Calculated properties

| Crystal | Space group | Method | Index of refraction at 589 nm along a principal axis tilted 48° from b | n at 589 nm along the indicatrix axis 18° from the crystallographic c axis | Index of refraction at 589 nm along a principal axis tilted 31° from a |
|---|---|---|---|---|---|
| platinum pyrophosphate | #2 | r2SCAN shifted to the HSE06 gap | 1.86 | 1.96 | 2.00 |